Computed values

Task: estimate the r2SCAN result for an In atom (bonded to 6 O; 3.57 Å from the defect) at interstitial H (charge -1; as H on metal; nearest metals Zn at 1.7 Å, In at 1.8 Å, Ga at 3.0 Å, Zn at 3.0 Å and Ga at 3.5 Å) in amorphous InGaZnO₄ quenched at 270 K/ps (remark: such values missed their lab check, which had only other elements; a learned potential made the glass; usually not the lowest form at this charge).
Answer: quadrupole coupling C_Q of ¹¹⁵In 228 MHz and field-gradient asymmetry η 0.52

Task: estimate the r2SCAN + a Boltzmann size-effect model result for YPd [Cmcm] (monocrystalline with (101) top facet, current flow along [10-1], zero surface specularity) (remark: not checked against measurements; its bulk resistivity comes from a calculation that missed its lab check).
Answer: square-wire resistivity at 295 K (5 nm wide) 32.6 μΩ cm, square-wire resistivity at 295 K (10 nm wide) 22.8 μΩ cm and square-wire resistivity at 295 K (20 nm wide) 17.6 μΩ cm

Task: estimate the ωB97M-V/SMD//B3LYP-D4 result for the first transition state in the aqueous cleavage of the P-O bond of [PH(O)2-OPH(O)2]²⁻ by water (3 further explicit waters, in pure water, associative path; at this point: P-O forms and 2 H transfers) (remark: continuum solvation is poor at so high a charge).
Answer: P-O Wiberg bond order (bond to the leaving group) 0.60, intrinsic atomic orbital charge on the central P 1.93 e, intrinsic atomic orbital charge on the leaving O -0.98 e and P-O Wiberg bond order (forming bond) 0.25

Task: estimate the r2SCAN result for a pair made of chlorine on the oxygen site and an oxygen self-interstitial in alpha-aluminum(III) oxide [R-3c] (charge -1, atom: O with 4 Al at 1.86 to 1.92 Å and 3 O at 2.13 to 2.26 Å, part of the defect).
Answer: Bader charge of O (ground state) -1.65 e and change in the Bader charge of O (from the perfect crystal) 0.02 e

Q: What does HSE06 give for an O atom (bonded to 2 Si at 1.65 to 1.66 Å with an angle of 137°; 2.4 Å from the defect's centre; 0.1 Å into the Si from the Si/SiO2 interface at the channel's upper face) at a Si dangling bond (backed by two Si and one O) with added Br (charge 0; 0.2 Å into the Si from the Si/SiO2 interface at the channel's upper face) in a stack of HfO2/SiO2 on Si(001) (remark: one small model of the interface)?
A: The intrinsic-atomic-orbital (IAO) charge of O (ground state) is -0.89 e.

Q: What does a mean-field microkinetic model on RPBE//rev-vdW-DF2 (worse than guessing on published processes) give for Rh thermal ALD process [RhCl(PF₃)₂]2/Si₂H₆ on Rh(211) (doses: 10 Pa for 2 s then 100 Pa for 10 s, with 5 s purges) (remark: this model missed its lab check; every site acts as a step edge in the model; some by-products' volatility is assumed; saturation is unsure, as dense layers rebuild the surface; self-limited growth, with solid RhSi favoured)?
A: The net Rh growth per cycle (100 °C) is 10 atoms/nm².

Q: What does r2SCAN + spin-orbit coupling give for B2 YMg [Pm-3m] (r2SCAN structure)?
A: The mean Fermi velocity is 4.19 ×10⁵ m/s.

Task: estimate the PBEsol result for the surface vacancy V_Zr on Al/Zr-terminated Zr₄Al₃(10-11) (P6/mmm structure) (lowest-energy displacement pattern found for the top atoms in the termination's own unit cell) (remark: the same calculation in r2SCAN missed its lab check on pure metals' adatoms; a lower path may exist).
Answer: migration barrier (across [010]) 2.06 eV and activation energy of diffusion, formation plus migration (across [010], stoichiometric crystal at 300 °C) 2.89 eV